DFT results

A neutral missing nitrogen atom (VN) in Ti<sub>2</sub>N [P-3m1] (27-atom supercell, N-rich conditions) was studied in DFT (PBEsol), where its defect formation enthalpy ΔH<sub>f</sub> equals 4.4 eV.

A neutral missing oxygen atom (VO) (site 2 of 3) in SnHf<sub>3</sub>O<sub>8</sub> [C2/m] (relative to the pure elements, supercell of 36 atoms) was studied in r2SCAN meta-GGA, where its defect formation enthalpy ΔH<sub>f</sub> equals 5.0 eV.

Within optB88-vdW, a neutral zinc-on-cadmium antisite (ZnCd) in ordered Cd<sub>0.25</sub>Zn<sub>0.75</sub>Te [P-4m2] (relative to the pure elements, supercell of 32 atoms) (remark: doubtful: it includes the strain energy of another functional's geometry) is found to have a defect formation enthalpy ΔH<sub>f</sub> of -0.2 eV.

Within HSE06 hybrid DFT, a neutral rhodium-on-yttrium antisite (RhY) (next to 3 Mg, 12 Rh and 1 Y) in Rh<sub>8</sub>Y<sub>3</sub>Mg [Cm] (relative to the pure elements, supercell of 36 atoms) (remark: doubtful: it includes the strain energy of another functional's geometry) is found to have a defect formation enthalpy ΔH<sub>f</sub> of 3.2 eV.

Within DFT-LDA, a neutral Cu interstitial in MoZnInF6 [P312] (27-atom cell, from the pure elements) (remark: doubtful: it includes the strain energy of another functional's geometry) is found to have a defect formation enthalpy ΔH<sub>f</sub> of 3.0 eV.

Within HSE06 hybrid DFT, a neutral missing titanium atom (VTi) in Pt<sub>9</sub>Ti<sub>2</sub>Ge [P4/mmm] (relative to the pure elements, supercell of 24 atoms) (remark: doubtful: it includes the strain energy of another functional's geometry) is found to have a defect formation enthalpy ΔH<sub>f</sub> of 4.2 eV.

A neutral missing barium atom (VBa) (12-fold site) in SnBa<sub>3</sub>O [Imma] (relative to the pure elements, supercell of 30 atoms) was studied in DFT (PBEsol), where its defect formation enthalpy ΔH<sub>f</sub> equals 1.8 eV.

Within MACE-MPA-0 (machine-learned potential), a neutral iron-on-ruthenium antisite (FeRu) (site 3 of 3) in FeRu<sub>5</sub>Sc<sub>6</sub> [Immm] (relative to the pure elements, supercell of 24 atoms) is found to have a defect formation enthalpy ΔH<sub>f</sub> of 0.9 eV.

A neutral missing germanium atom (VGe) (site 4 of 4) in Ge<sub>3</sub>Si<sub>4</sub> [I-4m2] (28-atom supercell, Ge-rich conditions) was studied in SCAN (remark: doubtful: it includes the strain energy of another functional's geometry), where its defect formation enthalpy ΔH<sub>f</sub> equals 3.6 eV.

Within DFT (PBEsol), a neutral missing antimony atom (VSb) in SnAuSb<sub>2</sub> [I-42d] (relative to the pure elements, supercell of 32 atoms) is found to have a defect formation enthalpy ΔH<sub>f</sub> of 1.4 eV.

Neutral nitrogen in an interstitial position (N<sub>i</sub>) in Zr<sub>5</sub>Hf<sub>4</sub>Mg [P4/mmm] (relative to the pure elements, supercell of 40 atoms) was studied in r2SCAN+SOC (remark: doubtful: it includes the strain energy of another functional's geometry), where its defect formation enthalpy ΔH<sub>f</sub> equals -4.1 eV.

Within DFT-LDA, a neutral missing scandium atom (VSc) (site 2 of 2) in InSc<sub>2</sub>N<sub>3</sub> [C2/c] (relative to the pure elements, supercell of 36 atoms) (remark: doubtful: it includes the strain energy of another functional's geometry) is found to have a defect formation enthalpy ΔH<sub>f</sub> of 9.7 eV.

Neutral interstitial boron (B<sub>i</sub>) in Pt<sub>6</sub>Ca<sub>3</sub>B<sub>2</sub>Si [C2/m] (relative to the pure elements, supercell of 36 atoms) was studied in DFT (PBEsol), where its defect formation enthalpy ΔH<sub>f</sub> equals 2.2 eV.

A neutral missing sulfur atom (VS) (next to 1 Cd, 2 Mg and 1 Zn) in ZnCdMgS<sub>3</sub> [Cm] (relative to the pure elements, supercell of 36 atoms) was studied in r2SCAN meta-GGA, where its defect formation enthalpy ΔH<sub>f</sub> equals 3.9 eV.

A neutral Al vacancy in Ga3AlP2Sb2 [C2] (32-atom cell, from the pure elements) was studied in PET-OMat-S (machine-learned potential), where its defect formation enthalpy ΔH<sub>f</sub> equals 2.8 eV.

Within r2SCAN+D3(BJ)-ATM, a neutral missing selenium atom (VSe) (site 3 of 3) in MoWSSe<sub>3</sub> [P-6m2] (relative to the pure elements, supercell of 36 atoms) is found to have a defect formation enthalpy ΔH<sub>f</sub> of 3.0 eV.

Within HSE06 hybrid DFT, a neutral missing molybdenum atom (VMo) (site 2 of 2) in Mo<sub>3</sub>Nb<sub>2</sub>N<sub>5</sub> [P-6m2] (relative to the pure elements, supercell of 40 atoms) (remark: doubtful: it includes the strain energy of another functional's geometry) is found to have a defect formation enthalpy ΔH<sub>f</sub> of 0.5 eV.

A neutral iron-on-chromium antisite (FeCr) in Ni<sub>6</sub>FeCr [P4/mmm] (relative to the pure elements, supercell of 32 atoms) was studied in PET-OMat-S (machine-learned potential), where its defect formation enthalpy ΔH<sub>f</sub> equals -0.3 eV.

A neutral missing titanium atom (VTi) (next to 8 Ti) in Ag<sub>2</sub>Ti<sub>3</sub> [I4/mmm] (25-atom supercell, Ag-rich conditions) was studied in mBEEF (remark: doubtful: it includes the strain energy of another functional's geometry), where its defect formation enthalpy ΔH<sub>f</sub> equals 1.8 eV.

A neutral magnesium-on-cadmium antisite (MgCd) in SnCd<sub>2</sub>MgO<sub>4</sub> [Amm2] (relative to the pure elements, supercell of 32 atoms) was studied in rVV10 (remark: doubtful: a label or description may not fit the structure that was computed), where its defect formation enthalpy ΔH<sub>f</sub> equals -3.0 eV.

A neutral missing carbon atom (VC) in Nb<sub>3</sub>TiCN<sub>3</sub> [Pm-3m] (relative to the pure elements, supercell of 32 atoms) was studied in DFT (PBEsol) (remark: doubtful), where its defect formation enthalpy ΔH<sub>f</sub> equals -0.2 eV.

Within PET-OMat-S+D3(BJ) (machine-learned potential), a neutral missing gold atom (VAu) in Au<sub>2</sub>AgCsSe<sub>2</sub> [C2/m] (relative to the pure elements, supercell of 36 atoms) (remark: doubtful: it relaxed to a cell whose proportions differ from the given one's by over 8%) is found to have a defect formation enthalpy ΔH<sub>f</sub> of 0.7 eV.

A neutral Zr-on-V antisite in Zr2VNi3 [R-3m] (24-atom cell, from the pure elements) was studied in MS1 (remark: doubtful: it includes the strain energy of another functional's geometry), where its defect formation enthalpy ΔH<sub>f</sub> equals 0.5 eV.

A neutral missing indium atom (VIn) (6-fold site) in a sheet of In<sub>3</sub>Se<sub>4</sub> (28-atom supercell, In-rich conditions) was studied in r2SCAN+SOC, where its defect formation enthalpy ΔH<sub>f</sub> equals 0.6 eV.